We ran r2SCAN meta-GGA on the cadmium scandium aluminum oxide Cd₂Sc₃AlO₈ (space group R3̄m) (cell parameters taken from Zn₂Sc₃AlO₈) and found that its mean electron mass is 0.40 m_e.
When Na₆Si₂O₇ (space group P2/c) ((001) plane strained biaxially by +2%, remaining dimensions unchanged) is calculated with r2SCAN meta-GGA, the mean distance to the nearest neighbour is 1.891 Å, the shortest distance from Na to its first shell of neighbours is 2.246 Å and the longest distance from Na to its first shell of neighbours is 2.517 Å.
When the silver aluminum gallium sulfide Ag₃AlGa₂S₆ (space group P31c) (uniaxial strain ε = +0.8% along [112̄0]) is calculated with r2SCAN meta-GGA, the volume is 18.7 Å³/atom.
We ran WC on intermetallic NaHg (space group Cmcm) and found that its density of states within about 0.2 eV of the Fermi level is 0.365 states/eV per atom.